Q: What does r²SCAN+rVV10 give for tetragonal calcium neodymium telluride CaNdTe$_{2}$ (space group #123) (remark: 4f levels left out)?
A: The computed band gap is 0.00 eV.